First-principles data

Within PBEsol, interstitial H in wurtzite AlN (space group P63mc) (charge -1) is found to have a d(H–Al) for the 3 closest Al atoms of 1.77 Å, a k_stretch(H–Al) for the 3 nearest Al atoms of 2.3 eV/Å², a d(H–N) for the 3 closest N atoms of 2.26 Å, a k_stretch(H–N) for the 3 nearest N atoms of 2.7 eV/Å², a hydrogen–nitrogen separation for the 4th to 6th closest neighbouring nitrogen atoms of 2.28 Å and a radial spring constant between hydrogen and the 4th to 6th closest nitrogen atoms of 3.2 eV/Å².